First-principles data

* MgTiTa2O8 (C2, no. 5), Ti-site Bi, substitution level 1/4: r2SCAN+D3(BJ) total magnetic moment per cell 1 μ_B, max. atomic spin moment ms 0.162 μ_B
* TiNb2Mo (Fm-3m, no. 225), Nb-site W, substitution level 1/32: r2SCAN+rVV10 substitution energy -0.03 eV
* Sc2Ni2GaSi (C2/m, no. 12): MS-B86bl DOS within ~0.4 eV of EF 0.668 states/eV per atom
* Ti5V3C2N2 (Cm), (010) surface, 6.8 Å film: PBEsol+DMFT highest long-lived on-site d-electron moment in the paramagnetic (PM) phase 1.055 μ_B, maximum equal-time d-shell moment 2.137 μ_B, QP mass enhancement 1.493
* Y5P4S(110) (I4/m, no. 87), d_slab = 12.5 Å: TASK work function φ 2.68 eV
* Zr2Co2Au (P4/mbm, no. 127), neutral antisite Co on the Zr sublattice, 30-atom supercell: PBEsol DOS within ~0.4 eV of EF 1.004 states/eV per atom, spin polarisation in the vicinity of the Fermi level -7.81 %, max. atomic spin moment ms 1.489 μ_B
* V6W5Mo (C2/m, no. 12), W-site Ta (site 2 of 3), substitution level 1/10: HSE06 DOS within ~0.4 eV of EF 0.781 states/eV per atom
* Cr2CO (Cmcm, no. 63): PBEsol (remark: doubtful: the cells may be in different spin or electronic states, so their differences needn't come from the stated change) net spin moment 0.61 μ_B/atom
* Sr3HfFe2O9 (P-3m1): PBEsol volume per atom 11.8 Å³ per atom
* Ge8Sn4SeSTe10 (Cm, no. 8): MACE-MPA-0 (machine-learned potential) heat of formation -0.19 eV/atom
* Pb4CdS5(001) (I4/m, no. 87), d_slab = 5.9 Å: TM ionization potential 4.69 eV
* MnFe2F8(101) (I-42m, no. 121), d_slab = 4.3 Å: CHGNet 0.3.0 (machine-learned potential) (remark: not the ground state) E_surf 0.38 J/m²
* La3Bi2Te (P-3m1, no. 164), neutral native Te interstitial, 24-atom supercell: HSE06 DOS within ~0.4 eV of EF 0.253 states/eV per atom
* HfNb2Mo (P4/mmm), (110) surface, 9.1 Å film: HSE06 (remark: doubtful: it includes the strain energy of another functional's geometry) E_surf 2.11 J/m²
* HfO2 (P42/nmc, no. 137): HISS calculated widest gap in the density of states around EF 7.105 eV, calculated energy of the lowest unoccupied state relative to the highest occupied state 7.105 eV; vs experiment: HfO2 (monoclinic, P21/c): band gap = 5.7 eV
* TiTa4 (R-3m), Nb substituting for Ti, 1 in 7: PBEsol DOS within ~0.4 eV of EF 1.460 states/eV per atom
* RuRh (P-3m1), (0001) surface, 17.1 Å film: HISS work function φ 4.88 eV
* BaTaSe3(10-10) (P63/mmc, no. 194), d_slab = 6.1 Å: GAM work function φ 2.93 eV
* Mg2Y3Au3Zn (Amm2): r²SCAN heat of formation -0.76 eV/atom
* Ti5In (Cmmm, no. 65): PBEsol DOS within ~0.2 eV of EF 1.344 states/eV per atom, isotropic shear modulus μ (Hill approximation) 44.65 GPa, Young's modulus E in the Hill approximation 118.7 GPa, Hill-averaged Poisson ratio 0.329, polycrystalline longitudinal sound velocity 5.556 km/s, aggregate shear-wave velocity VS 2.804 km/s
* VNi2Ga (I4/mmm, no. 139): PBEsol+DMFT highest long-lived on-site d-electron moment in the paramagnetic (PM) phase 0.413 μ_B, maximum equal-time d-shell moment 1.917 μ_B, QP mass enhancement 1.450
* Ag4Al3(11-20) (R-3m, no. 166), d_slab = 4.3 Å: r²SCAN E_surf 1.07 J/m²
* Sc4CuC2Sb (P-6m2), Sn substituting for Sb, 1 in 4: r²SCAN unit-cell parameter a 3.395 angstrom, unit cell dimension c 13.57 angstrom, ΔV_atom/V_atom 0.336 %
* Al2S3 (Cmc21, no. 36): HSE06+D3(BJ) heat of formation -1.33 eV/atom; vs experiment: Al2S3 (P61): formation enthalpy = -172.9 kcal/mol (298 K, combustion microbomb calorimetry)